DFT results

1. Mg2 S3 Zn1 (Cc, No. 9), H at an interstitial site (H_i): HSE transition level above valence band (+1/-1) 2.37 eV, transition level below conduction band (+1/-1) 1.73 eV
2. bixbyite In2O3 (Ia-3), C on O's site next to Zr on In's site: HSE (remark: C_O–Zr_In(+7) may not be converged; the host may rearrange around C_O–Zr_In(+5); C_O–Zr_In(+5) may not be converged) transition level above valence band (+7/+5) 1.05 eV, transition level below conduction band (+7/+5) 1.55 eV
3. delafossite copper indium oxide, vacant In site (Va_In): HSE transition level above valence band (-2/-3) 1.10 eV, transition level below conduction band (-2/-3) 0.59 eV
4. GaAl2As3 (Cc), Ga vacancy: HSE transition level above valence band (-1/-2) 0.97 eV, transition level below conduction band (-1/-2) 1.11 eV, transition level above valence band (-2/-3) 1.28 eV, transition level below conduction band (-2/-3) 0.79 eV